DFT results

formula & symmetry & system & functional & remark & result \\
\hline
MgV$_{4}$O$_{9}$ & P4/n, tetragonal & - & r²SCAN+U & - & maximum local magnetic moment 0.71 μB; saturation magnetic polarisation J$_{s}$ 0.00 T; energy of the lowest non-ferromagnetic order relative to the ferromagnetic state -3 meV per magnetic atom \\
CaPdIn$_{4}$ & Pmma, orthorhombic & - & DFT (r2SCAN) & - & heat of formation -0.48 eV atom⁻¹ \\
Rb$_{3}$BP$_{2}$ & C2/c, monoclinic & - & Boltzmann equation in r²SCAN & - & off-diagonal share of the lattice thermal conductivity at 300 K from r2SCAN Boltzmann transport 23.13 %; ratio of maximum to minimum directional lattice thermal conductivity at 300 K from the Boltzmann transport equation with the r2SCAN functional 1.63; minimum over directions of the lattice thermal conductivity κ$_{l}$ at 300 K from r2SCAN Boltzmann transport 0.47 W/(m·K); average phonon linewidth-to-frequency ratio at 300 K from the Boltzmann transport equation with r2SCAN 6.96 %; average lattice thermal conductivity at 300 K (r2SCAN) 0.608 W/(m·K) \\
Ru2Si & Pnma & - & r²SCAN with the coupling to phonons & - & γ (r2SCAN, with SOC correction if any) 7.22 mJ/(mol K²) \\
Nb$_{6}$Co$_{7}$ μ phase & - & - & DFT (r2SCAN) & - & heat of formation -0.08 eV atom⁻¹ \\
zirconium carbosulfide MAX phase & - & - & isotropic Eliashberg theory in r²SCAN & - & isotropic Migdal–Eliashberg critical temperature 0.0 K \\
germanium monoxide (GeO) & P2$_{1}$2$_{1}$2$_{1}$, orthorhombic & - & G₀W₀@r²SCAN, with spin-orbit coupling where it matters, averaged at 300 K, over all directions & - & mean effective mass of conduction electrons from one-shot GW 0.611 mₑ \\
Fe3Co4Ge & P4/mmm & - & DFT (r2SCAN) & - & maximum local magnetic moment 3.15 μB; saturation magnetic polarisation J$_{s}$ 1.99 T; abs(P(E$_{F}$)) 31 %; energy of the lowest non-ferromagnetic order relative to the ferromagnetic state 191 meV per magnetic atom \\
Li8As2Te & Immm & - & DFT (r2SCAN) & - & total magnetic moment per atom 0.00 μB per atom \\
MgHgSe$_{2}$ & I$\bar{4}$2d, tetragonal & - & hybrid DFT (HSE06) & - & calculated minimum direct band gap 1.69 eV \\
BaCo(PO$_{4}$)F & P2$_{1}$2$_{1}$2$_{1}$, orthorhombic & - & r²SCAN+U & without scattering by spins & lattice thermal conductivity along the a axis at 300 K from the Boltzmann transport equation with r2SCAN+U 1.63 W/(m·K); lattice thermal conductivity along the b axis at 300 K (BTE, r2SCAN+U) 1.93 W/(m·K); phonon thermal conductivity in the c direction at 300 K from the BTE with r2SCAN+U force constants 1.62 W/(m·K); lattice thermal conductivity along the most conductive direction at 300 K (BTE, r2SCAN+U) 1.93 W/(m·K); average lattice thermal conductivity of the isotopically pure crystal at 300 K (BTE, r2SCAN+U) 1.73 W/(m·K) \\
potassium sulfide (K$_{2}$S) & Fm$\bar{3}$m, cubic & - & hybrid DFT (HSE06) & - & calculated minimum direct band gap 3.57 eV \\
Fe5Al8 & I-43m & - & DFT (r2SCAN) & - & V/N 13.2 Å³ per atom \\
Ni$_{3}$RhSi$_{4}$ & Pm, monoclinic & - & DFT (r2SCAN) & - & heat of formation -0.56 eV atom⁻¹ \\
Ba2ZnSe3 & Pnma & - & a photodiode's simulation (drift-diffusion, with HSE06's gap and AMSET on r²SCAN's bands) & - & photodetector bandwidth 7.51 GHz; bandwidth-efficiency product 2.57 GHz; photocurrent density at saturation 3000.4 A/cm²; QE at 470 nm 34 % \\
La2Pd2O7 & Fd-3m & (211) surface & r²SCAN+rVV10 & - & surface energy γ 1.57 J m⁻² \\